DFT results

compound	symmetry	theory	remark	highest zone-center phonon [cm-1]
CdLuZnZr	#139	PET-MAD-S 1.6 (machine-learned potential)	without LO-TO splitting	167